Simulation summary

With PET-OMat-S (machine-learned potential), we obtain for Ga6N3AsP2 (space group P31m) a polycrystalline shear modulus in the Voigt-Reuss-Hill approximation of 51.71 GPa, an E_VRH of 130.9 GPa, an elastic constant C11 of 160.2 GPa, an elastic constant C12 of 54.89 GPa, an elastic constant C13 of 47.97 GPa and an elastic constant C33 of 223.9 GPa.

Calculations on TiTaSeTe3 (space group P3m1) with r2SCAN yield a calculated energy band gap of 0.00 eV.

With PET-OMAD-S+D3(BJ) (machine-learned potential), we obtain for wurtzite copper monochloride (+1.6% uniaxial strain parallel to [11̄00]) a lowest zone-center optical phonon frequency (negative if imaginary) of 21.38 cm⁻¹.

Calculations on CoNiGeSi (space group P4mm) with rSCAN (remark: doubtful) yield a density of states within about 0.2 eV of the Fermi energy of 0.463 states/eV per atom.

With r2SCAN+rVV10, we obtain for ordered InP₀.₈As₀.₂ (space group I4̄) (remark: doubtful: it includes the strain energy of another functional's geometry) a formation enthalpy of -0.34 eV per atom.

Calculations on ordered Ta₀.₇₅Nb₀.₂₅N (space group P3m1) with MACE-MPA-0 (machine-learned potential) (remark: without LO-TO splitting) yield a highest phonon wavenumber at q = 0 (without LO–TO splitting) of 458 cm⁻¹.

With PBE, we obtain for PdPtGeSi (space group Pm) (biaxial ε∥ = -2%, (001) plane) a calculated energy band gap of 0.00 eV.

With SevenNet-0 (machine-learned potential), we obtain for Ir₂PtNiSi₄ (space group Pm) a lowest zone-center optical phonon frequency (negative if imaginary) of 57.33 cm⁻¹.

Calculations on KTlSnF₆ (space group P3m1) with AM05 (remark: doubtful) yield a directionally averaged hole effective mass (harmonic mean) of 2.931 mₑ.

With PET-MAD-S 1.6 (machine-learned potential), we obtain for Nb₃AsP₂ (space group Cm) (ordered Cm structure with 25% unlike-atom pairs) a formation enthalpy of -1.00 eV per atom.

Calculations on Ta₂NbN₃ (space group P6̄) with MACE-MPA-0 (machine-learned potential) yield a lowest zone-center optical phonon frequency (negative if imaginary) of 80.82 cm⁻¹.

Calculations on PbHgS2 (space group P3m1) with rev-vdW-DF2 yield a calculated lowest direct band-gap energy E_dir of 0.808 eV.

With r2SCAN, we obtain for In₄Al₂B₂Sb₃As₅ (space group C2) a volume of 25.0 Å^3/atom.

Calculations on Ba₂HfO₄ (space group I4/mmm) (-2% uniaxial strain parallel to [001]) with PBEsol yield an average strain perpendicular to the loading direction of 0.484 %.

With GW (G₀W₀@PBEsol), we obtain for Al3BN4 (space group P-43m) a calculated energy band gap of 4.69 eV.

Calculations on VMo₂NbO₈ (space group Pmmm) with LAK (remark: doubtful) yield a calculated energy band gap of 0.00 eV.

Calculations on ZnSnO₂ (space group Pm) with PBE+D3(BJ) yield a crystal density of 5.970 g/cm3, an avg. NN distance rNN of 2.076 Å, a lattice parameter a of 4.794 Å, a b-axis length of 3.399 Å, a lattice parameter c of 11.09 Å and a β (conventional cell) of 93.26 °.

Calculations on a sheet of Bi2Te3 (+1% biaxial strain in its plane) with PBE yield an energy relative to the unstrained structure of 1.280 meV per atom and an average in-plane stress σ2D (+ tensile, − compressive) of 0.651 N/m.

Calculations on MoSiC₂ (space group P6₃mc) (biaxial ε∥ = +2%, (0001) plane) with LDA (remark: doubtful) yield a density of states within about 0.2 eV of the Fermi energy of 0.349 states/eV per atom.

With HSE06, we obtain for HgCdSSe (space group Pmm2) (in the unit cell of HgZnSSe) a calculated energy band gap of 1.09 eV.

Calculations on Li₂AuCl₃ (space group P3̄m1) with PBE yield a conduction-band effective mass of 0.48 mₑ.

Calculations on Sc₂InAl₂N₅ (space group I4/mmm) with MACE-MPA-0+D3(BJ) (machine-learned potential) yield a lowest zone-center optical phonon frequency (negative if imaginary) of -100.0 cm⁻¹.

With optB88-vdW, we obtain for HfSSe (space group P2₁/m) a formation enthalpy of -1.66 eV per atom.

With PBE, we obtain for Ti2NiCu (space group P21/m) (-0.75% uniaxial strain along [001]) a density of states within about 0.2 eV of the Fermi energy of 0.674 states/eV per atom.

With PET-OMat-S+D3(BJ) (machine-learned potential), we obtain for Cu₂CdSnO₄ (space group P3̄m1) (at p = 3 GPa) a volume of 12.3 Å^3/atom.

Measurements on TiAl3 (I4/mmm) find a formation enthalpy of -142.3 kJ/mol (γ). Calculations on D022 titanium trialuminide (space group I4/mmm) with PW91 yield a formation enthalpy of -0.40 eV per atom.

With r2SCAN, we obtain for Pb2HfTiO6 (space group Fm-3m) a volume of 13.0 Å^3/atom.

Calculations on In2GaAlP4 (space group I-4) (+1% biaxial strain in the (100) plane) with PET-MAD-S 1.6 (machine-learned potential) yield a volume of 23.1 Å^3/atom.

Calculations on CrCuSeTe (space group P3m1) (-1.6% uniaxial strain parallel to [0001]) with PBEsol yield a lattice parameter a of 3.903 Å, a lattice parameter c of 5.644 Å, a crystal density of 7.183 g/cm3, an avg. NN distance rNN of 2.631 Å, a minimum first-shell distance around Te of 2.692 Å and a longest Te–neighbour distance in the first coordination sphere of 2.704 Å.

Calculations on ordered MoS₀.₂₅Se₁.₇₅ (space group Pm) with GFN1-xTB (tight binding) (remark: doubtful: it relaxed to a cell whose proportions differ from the given one's by over 8%) yield a volume of 20.0 Å^3/atom.

Calculations on ordered GaTe₀.₅Se₀.₅ (space group P6̄m2) (biaxial ε∥ = +1.2%, (0001) plane) with PBE+D3(BJ) yield a lowest zone-center optical phonon frequency (negative if imaginary) of 20.11 cm⁻¹.

Calculations on ZrTi₂N₃ (space group P2/m) with PET-OMAD-S (machine-learned potential) yield a lowest zone-center optical phonon frequency (negative if imaginary) of 156.6 cm⁻¹.